First-principles data

According to PBEsol on HSE06 geometries, substitutional Nb on the Hf site paired with substitutional Mg on the Hf site in monoclinic HfO2 (P21/c, no. 14) (charge -2, spin 1/2, about C1 symmetry, nucleus: O with 3 Hf at 2.15 to 2.25 Å and 1 Nb at 2.18 Å, 2.18 Å from the atom with the most spin) has a Fermi contact hyperfine coupling a_iso of ¹⁷O of 2.49 MHz, an axial component of the ¹⁷O hyperfine tensor, (A∥ − A_iso)/2 of -3.92 MHz, a ¹⁷O CQ of -1.05 MHz and an atomic spin population (Voronoi partitioning) of 0.039 electrons.

At the r2SCAN level, a free-standing 0.52 nm thick (010) film of PdSi (Pnma, no. 62) (3 atomic layers, 300 K, current along [001]) (remark: not checked against measurements) shows a ballistic conductance normalised to width of 3.61 G₀/nm, a Sharvin conductance per unit area of 0.540 ×10¹⁵ S/m², a ballistic conductance per unit area relative to bulk of 1.18 and a bulk-normalized conductivity (CRTA, same τ as bulk) of 0.816.

At the HSE06 level, substitutional Ge on the Y site in cubic Y2O3 (on the Y site with 6 O neighbours at a mean 2.28 Å, net spin 1 μB at charge 0 and 0 μB at charge -1) (remark: one charge is never the lowest (negative U); the host also self-traps holes; such energies were too low in their lab check) shows a vertical optical emission energy, defect to valence band, charge -1 before capture of 1.66 eV and a vertical photoionization energy for hole emission from charge state 0 of 4.67 eV.

According to PBEsol ΔSCF on HSE06 geometries, an N atom (bonded to 1 Al at 1.92 Å and 3 Ga at 1.94 to 1.97 Å; 3.2 Å from the defect's centre; 1.0 Å into the Al0.25Ga0.75N from the interface at the Ga face (0001) of GaN) at an N vacancy (charge +1; 1.6 Å into the GaN from the interface at the Ga face (0001) of GaN) in a stack of pseudomorphic Al0.25Ga0.75N/GaN(0001) (remark: atoms' shifts narrowly missed their lab check; one small model of the interface; the alloy is an ordered stand-in; includes this model's interface dipole) has a N 1s core-level shift relative to the mean binding energy inside defect-free GaN of 0.33 eV, an initial-state part of ΔEB(N 1s) w.r.t. the mean EB of interior sites in GaN with the defect absent of 0.35 eV and a final-state contribution to the N 1s binding-energy shift relative to the mean line inside defect-free GaN of -0.02 eV.